First-principles data

Calculations on Pd3Si2 [P-3m1, No. 164] with MS-PBEl yield a density of states within about 0.2 eV of the Fermi level of 0.484 states/eV per atom. Calculations on ScYCTe [P-6m2, No. 187] with HSE06 yield a density of states within about 0.2 eV of the Fermi level of 0.108 states/eV per atom, a shear modulus (Hill average) of 63.30 GPa, a Young's modulus (Hill average) of 156.9 GPa, an elastic constant C11 of 172.3 GPa, an elastic constant C12 of 64.03 GPa and an elastic constant C13 of 57.51 GPa. With HSE06, we obtain for Co4Si [I4/m] a density of states within about 0.2 eV of the Fermi level of 0.228 states/eV per atom, a spin polarisation near the Fermi level of 15.91 % and a largest spin moment on one atom of 1.833 μB. With PBEsol, we obtain for LaZnAl [Imm2] (+2% biaxial strain in the (001) plane) a density of states within about 0.2 eV of the Fermi level of 0.442 states/eV per atom, an energy relative to the unstrained cell of 5.869 meV/atom and a mean in-plane stress, positive in tension of 2.165 GPa. With HISS+SOC, we obtain for AlAgAu5 [P4/mmm, No. 123] (remark: doubtful) a density of states within about 0.2 eV of the Fermi level of 0.253 states/eV per atom. Calculations on SnIn [P4/mmm, No. 123] (at p = 2 GPa) with rMS-RPBEl yield a density of states within about 0.2 eV of the Fermi level of 0.488 states/eV per atom and a mean Fermi velocity of 12.23 10⁵ m/s. With PBEsol, we obtain for TaMo2S5Se [P3m1] a density of states within about 0.2 eV of the Fermi level of 0.283 states/eV per atom. With rev-vdW-DF2, we obtain for ScAg5Si [P4/mmm] a density of states within about 0.2 eV of the Fermi level of 0.512 states/eV per atom. With LDA, we obtain for CaPtFeSi2 [I-4m2] a density of states within about 0.2 eV of the Fermi level of 0.426 states/eV per atom. With HSE06, we obtain for Cu3Mg2Sb [P-3m1, No. 164] a density of states within about 0.2 eV of the Fermi level of 0.230 states/eV per atom, an elastic constant C11 of 108.8 GPa, an elastic constant C12 of 61.11 GPa, an elastic constant C13 of 48.43 GPa, an elastic constant C33 of 101.0 GPa and an elastic constant C44 of -3.50 GPa. Calculations on Zr3Ti [Pmm2, No. 25] with SOGGA yield a density of states within about 0.2 eV of the Fermi level of 1.136 states/eV per atom. With vdW-DF3-opt1, we obtain for In2Sr4CaBaO2 [I4/mmm, No. 139] a density of states within about 0.2 eV of the Fermi level of 0.801 states/eV per atom. With r²SCAN, we obtain for W4Ru [I4/mmm] (on the lattice of W4Ag) a density of states within about 0.2 eV of the Fermi level of 1.110 states/eV per atom, a Drude plasma energy (mean over directions) of 5.618 eV, a Drude plasma energy (in the basal plane) of 5.647 eV, a Drude plasma energy (along c) of 5.559 eV, a resistivity times mean free path, ρλ (mean over directions) of 7.354 10⁻¹⁶ Ω m² and a resistivity times mean free path, ρλ (in the basal plane) of 7.212 10⁻¹⁶ Ω m². Calculations on Au5Ta [C2/m, No. 12] (at p = 6 GPa) with LDA yield a density of states within about 0.2 eV of the Fermi level of 0.434 states/eV per atom. Calculations on Al3RhCa2 [R-3m, No. 166] with rev-vdW-DF2 yield a density of states within about 0.2 eV of the Fermi level of 0.499 states/eV per atom. Calculations on TiPtTe4 [P-3m1] with PBEsol yield a density of states within about 0.2 eV of the Fermi level of 0.437 states/eV per atom. With HSE06, we obtain for SnHg4Se5 [I4/mmm, No. 139] a density of states within about 0.2 eV of the Fermi level of 0.197 states/eV per atom. Calculations on SnTi2Mg [P4/mmm, No. 123] with vdW-DF-C09 yield a density of states within about 0.2 eV of the Fermi level of 1.004 states/eV per atom and a mean Fermi velocity of 3.028 10⁵ m/s. Calculations on WMoRu2 [Pmmm] with r²SCAN yield a density of states within about 0.2 eV of the Fermi level of 0.988 states/eV per atom, a mean Fermi velocity of 5.101 10⁵ m/s, a shear modulus (Hill average) of 129.7 GPa, a Young's modulus (Hill average) of 341.6 GPa, a Poisson's ratio (Hill average) of 0.317 and a longitudinal speed of sound in a polycrystal of 5.968 km/s. Calculations on Pd2VTiSi4 [P4/mmm, No. 123] with optB86b-vdW yield a density of states within about 0.2 eV of the Fermi level of 0.601 states/eV per atom. Calculations on BaAl2As2 [R-3m] with PBEsol yield a density of states within about 0.2 eV of the Fermi level of 0.100 states/eV per atom. Calculations on GaPd2Mg [Cmcm, No. 63] with AM05 yield a density of states within about 0.2 eV of the Fermi level of 0.385 states/eV per atom. With HSE12s, we obtain for Y2TeSe [R3m, No. 160] (ε_[11-20] = +0.75%, uniaxial) a density of states within about 0.2 eV of the Fermi level of 0.115 states/eV per atom, an energy relative to the unstrained cell of 0.417 meV/atom and a uniaxial stress, positive in tension of 0.673 GPa. With AM05, we obtain for PtBaTl2O4 [I-4m2, No. 119] a density of states within about 0.2 eV of the Fermi level of 1.183 states/eV per atom. Calculations on ZnPtMg2 [P6_3/mmc, No. 194] with PBEsol yield a density of states within about 0.2 eV of the Fermi level of 0.440 states/eV per atom, a shear modulus (Hill average) of 31.85 GPa, a Young's modulus (Hill average) of 85.59 GPa, an elastic constant C11 of 156.2 GPa, an elastic constant C12 of 94.27 GPa and an elastic constant C13 of 48.18 GPa. Calculations on MoTiSSe3 [P3m1, No. 156] ((0001) in-plane biaxial strain of +1.6%) with r²SCAN yield a density of states within about 0.2 eV of the Fermi level of 0.364 states/eV per atom. With WC, we obtain for Mn2B2Si [Cmmm, No. 65] ((001) in-plane biaxial strain of -2.4%, no out-of-plane cell relaxation) a density of states within about 0.2 eV of the Fermi level of 0.474 states/eV per atom. Calculations on AlB2-type ZrB2 [P6/mmm] (-1.6% uniaxial strain along [1-100]) with r²SCAN yield a density of states within about 0.2 eV of the Fermi level of 0.093 states/eV per atom, an energy relative to the unstrained cell of 4.613 meV/atom and a uniaxial stress, positive in tension of -9.146 GPa. With PBEsol+D3(BJ), we obtain for AlGa2InN2As2 [Pm, No. 6] (at p = 6 GPa) a density of states within about 0.2 eV of the Fermi level of 0.145 states/eV per atom. Calculations on Ag2ScSi2 [I4/mmm, No. 139] with HSE06 yield a density of states within about 0.2 eV of the Fermi level of 0.199 states/eV per atom, a shear modulus (Hill average) of 46.31 GPa, a Young's modulus (Hill average) of 121.5 GPa, an elastic constant C11 of 150.7 GPa, an elastic constant C12 of 87.10 GPa and an elastic constant C13 of 77.72 GPa. With PBEsol, we obtain for 1T-VSe2 [P-3m1] (+1.6% biaxial strain in the (0001) plane, other dimensions held) a density of states within about 0.2 eV of the Fermi level of 0.574 states/eV per atom, a mean Fermi velocity of 2.314 10⁵ m/s, a spin polarisation near the Fermi level of 19.84 % and a largest spin moment on one atom of 0.842 μB. With optB88-vdW+SOC, we obtain for GaMn [Pm-3m, No. 221] a density of states within about 0.2 eV of the Fermi level of 1.055 states/eV per atom, a largest spin moment on one atom of 2.797 μB and a largest orbital moment on one atom, in size of 0.038 μB.